Cleavage fracture on a (10-10) plane decorated with Sn_Al substitutional defects in AlN (aluminium nitride) in P6$_3$mc, hexagonal (wurtzite structure, 1.62 Sn per nm² or 1 per 4 primitive cells of the plane, neutral cell, cut between atomic planes 1.79 Å apart, with Al and N outermost on both sides) was studied in DFT (r2SCAN) (remark: on a k-mesh that may miss the band edges), where its calculated bandgap at a rigid opening displacement of 0.25 Å equals 0.64 eV, its calculated bandgap at a rigid opening displacement of 0.45 Å equals 0.69 eV, its calculated bandgap at a rigid opening displacement of 0.65 Å equals 0.73 eV, its calculated bandgap at a rigid opening displacement of 0.9 Å equals 0.75 eV, its calculated bandgap at a rigid opening displacement of 1.4 Å equals 0.72 eV and its calculated bandgap at a rigid opening displacement of 2.2 Å equals 0.71 eV.
Within DFT (r2SCAN), Y$_2$O$_3$ (yttrium(III) oxide) in Ia-3, cubic (bixbyite-type structure, in tension along [100], other stresses relaxed) (remark: on a k-mesh that may miss the band edges; past the first instability in r2SCAN) is found to have a calculated band gap at 20% tensile strain of 3.00 eV, a calculated band gap at 20.6% tensile strain of 2.95 eV, a calculated band gap at 21.2% tensile strain of 2.89 eV, a calculated band gap at 22.5% tensile strain of 2.83 eV, a calculated band gap at 23.1% tensile strain of 2.78 eV and a calculated band gap at 23.8% tensile strain of 2.72 eV.
Within DFT (r2SCAN), CdS in P63mc (wurtzite structure, in tension along [2-1-10], other stresses relaxed) (remark: on a k-mesh that may miss the band edges) is found to have a calculated band gap at 0% tensile strain of 1.62 eV, a calculated band gap at 1% tensile strain of 1.60 eV, a calculated band gap at 2.5% tensile strain of 1.57 eV, a calculated band gap at 5% tensile strain of 1.52 eV, a calculated band gap at 7.5% tensile strain of 1.47 eV and a calculated band gap at 10% tensile strain of 1.43 eV.
Within DFT (r2SCAN), BAs (boron monoarsenide) in F-43m, cubic (in uniaxial strain normal to (110), lateral lattice held) (remark: on a k-mesh that may miss the band edges) is found to have a calculated band gap at 0% tensile strain of 1.37 eV, a calculated band gap at 1.2% tensile strain of 1.27 eV, a calculated band gap at 3% tensile strain of 1.11 eV, a calculated band gap at 6% tensile strain of 0.78 eV, a calculated band gap at 9% tensile strain of 0.48 eV and a calculated band gap at 12% tensile strain of 0.25 eV.
Within HSE06 on r²SCAN geometries, LiTaO$_3$ (lithium metatantalate) in R3c, rhombohedral (LiNbO3-type structure, in biaxial tension in (11-20), equal strains in the plane, free along its normal) (remark: past the first instability in r2SCAN; on a coarse k-mesh that may miss the band edges) is found to have a band-gap energy at the highest point of the r2SCAN stress–strain curve of 4.59 eV.